[r2SCAN+rVV10] GaN (wurtzite), Be content 4.17% and Si content 4.17% of cation sites, stress-free, one quasi-random Ga44Be2Si2N48 cell (remark: not checked against measurements): electromechanical coupling kt² = 1.4 %
[HSE] wurtzite Al0.67Sc0.33N with Ca on 8.33% of the cation sites and Ti on 8.33% of the cation sites, stress-free, one quasi-random Al24Sc16Ti4Ca4N48 cell (remark: the same calculation in r2SCAN+rVV10 missed its lab check; functionals disagree widely): electromechanical coupling kt² = 27.7 %
[GGA-PBEsol] wurtzite ZnO with Cd on 8.33% of the cation sites, (0001) film at +3% biaxial strain, one quasi-random Zn44Cd4O48 cell (remark: not checked against measurements; the gap is narrow, which makes responses unsure): electromechanical coupling kt² = 16.3 %